Task: estimate the RPBE//rev-vdW-DF2 result for CH$_{3}$O* on Si-terminated PtSi(011) (axis setting b < a < c) (1.58 nm² surface supercell) (remark: not checked against measurements; the surface itself rearranges; may be far too high, as forms that rebuild the surface were set aside).
Answer: mean formation energy per adsorbate at 7.6 per nm², referenced to CH$_{4}$(g), H$_{2}$O(g) and H$_{2}$(g) 0.70 eV, mean formation energy per adsorbate at 10.1 per nm², referenced to CH$_{4}$(g), H$_{2}$O(g) and H$_{2}$(g) 1.22 eV and mean formation energy per adsorbate at 10.8 per nm², referenced to CH$_{4}$(g), H$_{2}$O(g) and H$_{2}$(g) 1.38 eV

Task: estimate the optB88-vdW//rev-vdW-DF2 result for an adlayer of NH on Cu(111) (0.9 nm² cell) (remark: the surface itself rearranges; at best metastable in rev-vdW-DF2; may be far too high, as forms that rebuild the surface were set aside).
Answer: mean formation energy per adsorbate at 10.0 per nm², against NH$_{3}$(g) and H$_{2}$(g) 1.15 eV and mean formation energy per adsorbate at 11.1 per nm², against NH$_{3}$(g) and H$_{2}$(g) 1.27 eV

Task: estimate the optB88-vdW//rev-vdW-DF2 result for an adlayer of CH$_{3}$O on the Al termination of Al$_{3}$Ta(110) (1.4 nm² surface supercell) (remark: not checked against measurements; the surface itself rearranges; lies above a mixture of thinner and denser layers in rev-vdW-DF2).
Answer: mean formation energy per adsorbate at 12.2 per nm², referenced to CH$_{4}$(g), H$_{2}$O(g) and H$_{2}$(g) -0.08 eV

Q: What does rev-vdW-DF2 give for the SiCl adlayer on the Si-terminated RhSi(011) surface (MnP-type structure, axes b < a < c) (1.58 nm² surface supercell) (remark: not checked against measurements)?
A: The mean formation energy per adsorbate at 12.6 per nm², referenced to SiH$_{4}$(g), HCl(g) and H$_{2}$(g) is -0.86 eV.

Task: estimate the RPBE//rev-vdW-DF2 result for the CH overlayer on tetragonal MoSi$_{2}$(110) (mixed Mo/Si termination) (1.25 nm² surface supercell) (remark: not checked against measurements).
Answer: mean formation energy per adsorbate at 0.8 per nm², against CH$_{4}$(g) and H$_{2}$(g) 0.74 eV, mean formation energy per adsorbate at 2.4 per nm², against CH$_{4}$(g) and H$_{2}$(g) 0.87 eV, mean formation energy per adsorbate at 5.6 per nm², against CH$_{4}$(g) and H$_{2}$(g) 1.26 eV, mean formation energy per adsorbate at 6.4 per nm², against CH$_{4}$(g) and H$_{2}$(g) 1.44 eV and mean formation energy per adsorbate at 8.0 per nm², against CH$_{4}$(g) and H$_{2}$(g) 1.78 eV

Task: estimate the optB88-vdW//rev-vdW-DF2 result for HCOO adsorbed on Co(0001) (0.85 nm² surface supercell) (remark: not checked against measurements).
Answer: mean formation energy per adsorbate at 1.2 per nm², referenced to H$_{2}$O(g), CH$_{4}$(g) and H$_{2}$(g) 0.85 eV, mean formation energy per adsorbate at 2.4 per nm², referenced to H$_{2}$O(g), CH$_{4}$(g) and H$_{2}$(g) 0.83 eV, mean formation energy per adsorbate at 3.5 per nm², referenced to H$_{2}$O(g), CH$_{4}$(g) and H$_{2}$(g) 0.82 eV, mean formation energy per adsorbate at 4.7 per nm², referenced to H$_{2}$O(g), CH$_{4}$(g) and H$_{2}$(g) 0.79 eV, mean formation energy per adsorbate at 5.9 per nm², referenced to H$_{2}$O(g), CH$_{4}$(g) and H$_{2}$(g) 0.86 eV and mean formation energy per adsorbate at 7.1 per nm², referenced to H$_{2}$O(g), CH$_{4}$(g) and H$_{2}$(g) 0.90 eV

Q: What does RPBE//rev-vdW-DF2 give for HCOO adsorbed on Mo(321) (1.11 nm² surface supercell)?
A: The mean formation energy per adsorbate at 0.9 per nm², referenced to H$_{2}$O(g), CH$_{4}$(g) and H$_{2}$(g) is 0.28 eV, the mean formation energy per adsorbate at 2.7 per nm², referenced to H$_{2}$O(g), CH$_{4}$(g) and H$_{2}$(g) is 0.37 eV, the mean formation energy per adsorbate at 3.6 per nm², referenced to H$_{2}$O(g), CH$_{4}$(g) and H$_{2}$(g) is 0.67 eV, the mean formation energy per adsorbate at 5.4 per nm², referenced to H$_{2}$O(g), CH$_{4}$(g) and H$_{2}$(g) is 0.68 eV, the mean formation energy per adsorbate at 8.1 per nm², referenced to H$_{2}$O(g), CH$_{4}$(g) and H$_{2}$(g) is 1.26 eV and the mean formation energy per adsorbate at 9.0 per nm², referenced to H$_{2}$O(g), CH$_{4}$(g) and H$_{2}$(g) is 1.50 eV.

Task: estimate the rev-vdW-DF2 result for N/Ir(111) adlayer system with atomic N (1.03 nm² surface supercell).
Answer: integral formation energy per adsorbate at 1.0 nm⁻², referred to gaseous N$_{2}$ -0.35 eV, integral formation energy per adsorbate at 3.9 nm⁻², referred to gaseous N$_{2}$ -0.24 eV, integral formation energy per adsorbate at 5.8 nm⁻², referred to gaseous N$_{2}$ -0.06 eV, integral formation energy per adsorbate at 7.8 nm⁻², referred to gaseous N$_{2}$ 0.15 eV, integral formation energy per adsorbate at 9.7 nm⁻², referred to gaseous N$_{2}$ 0.36 eV and integral formation energy per adsorbate at 11.6 nm⁻², referred to gaseous N$_{2}$ 0.55 eV

Q: What does optB88-vdW//rev-vdW-DF2 give for an adlayer of CoCp on Si-terminated CoSi2(111) (1.12 nm² surface supercell) (remark: not checked against measurements)?
A: The mean energy of formation per adsorbate from Co(s), CH$_{4}$(g) and H$_{2}$(g) at 0.9 per nm² is 4.17 eV, the mean energy of formation per adsorbate from Co(s), CH$_{4}$(g) and H$_{2}$(g) at 1.8 per nm² is 4.30 eV, the mean energy of formation per adsorbate from Co(s), CH$_{4}$(g) and H$_{2}$(g) at 2.7 per nm² is 4.39 eV and the mean energy of formation per adsorbate from Co(s), CH$_{4}$(g) and H$_{2}$(g) at 3.6 per nm² is 4.96 eV.

Q: What does optB88-vdW//rev-vdW-DF2 give for an adlayer of (CH$_{3}$)$_{3}$CN on the Si termination of NbSi$_{2}$(10-12) (2.05 nm² surface supercell) (remark: not checked against measurements; lies above a mixture of thinner and denser layers in rev-vdW-DF2)?
A: The mean formation energy per adsorbate at 3.4 per nm², referenced to CH$_{4}$(g), NH$_{3}$(g) and H$_{2}$(g) is 1.88 eV.

Q: What does RPBE//rev-vdW-DF2 give for an adlayer of CHC on N-terminated ε-TaN(10-11) (1.12 nm² cell) (remark: not checked against measurements)?
A: The mean formation energy per adsorbate at 7.1 per nm², against CH$_{4}$(g) and H$_{2}$(g) is 3.81 eV.

Q: What does RPBE//rev-vdW-DF2 give for I adatom overlayer on Si-terminated TiSi$_{2}$(111) (C54 phase) (1.36 nm² surface supercell) (remark: not checked against measurements; the surface itself rearranges; at best metastable in rev-vdW-DF2)?
A: The integral formation energy per adsorbate at 8.8 nm⁻², referred to gaseous I2 is -0.32 eV.